## 3C-SiC (F-43m), interstitial C, in its lowest form at each charge
DD-r2SCAN results
remark: the spin is unsure; not checked against measurements
relaxation volume (charge 0): 13.2 Å³
slope of the formation energy with tensile biaxial strain in the (001) plane (charge 0, minimum over orientations): -339 meV/%
slope of the formation energy with tensile biaxial strain in the (001) plane (charge 0, maximum over orientations): -101 meV/%
slope of the formation energy with tensile strain under uniaxial stress along [110] (charge 0, minimum over orientations): -180 meV/%
slope of the formation energy with tensile strain under uniaxial stress along [110] (charge 0, maximum over orientations): -53 meV/%